Calculated properties

Crystal, Case, Functional, Remark, Result
4H-carborundum, "La incorporated on the C sublattice (LaC), on the 2b site with 4 Si neighbours at a mean 1.88 Å, in the growth that favours it most, with chemical potentials relative to the elements of -1.03 eV for La and -0.01 eV for C", r2SCAN with HSE06 band edges, not converged with the cell's size; not checked against measurements, "formation energy (charge +2, Fermi level at VBM) 9.41 eV; formation energy (charge +1, Fermi level at VBM) 11.20 eV; formation energy (charge 0, Fermi level at VBM) 13.20 eV; formation energy (charge -1, Fermi level at VBM) 15.54 eV; formation energy (charge -2, Fermi level at VBM) 19.02 eV; energy of defect formation with the Fermi level at the gap centre 12.55 eV"
the reactant complex of the gas-phase protolysis NbF5 + H2O2 → Nb(OOH)F4 + HF, singlet, ωB97X-D3(BJ), -, Nb–F separation for the bond that undergoes scission in the reaction 1.90 Å; niobium-fluorine bond order from Mayer analysis for the bond that the reaction breaks 0.83; H–O separation for the bond that undergoes scission in the reaction 0.98 Å; hydrogen-oxygen bond order from Mayer analysis for the bond that the reaction breaks 0.94; Nb-O internuclear distance for the bond formed in going from reactants to products 2.33 Å; Nb-O MBO (bond formed on reaction) 0.34
gas-phase dissociative electron attachment e⁻ + MgMeCl → MgMe + Cl⁻, -, PBE0-D3(BJ)//ωB97X-D3(BJ), not checked against measurements, thermodynamic energy threshold E_thr at 0 K 1.24 eV
bare amorphous InGaZnO4 substrate, "O atom (bonded to C, and to Zn of the surface) of intact adsorbed acetic acid, coverage 0.86 per nm²", HSE06 ΔSCF on r2SCAN+rVV10 geometries, "its lab check passed, but had no case like this; one small patch, and a learned potential made the glass; at best metastable, as a reacted form is lower", O 1s core-electron binding energy (CEBE) from the adsorbate-free substrate's vacuum level on a scale anchored to one measured line 538.02 eV; E_B(O 1s) − E_B(substrate O 1s) 1.97 eV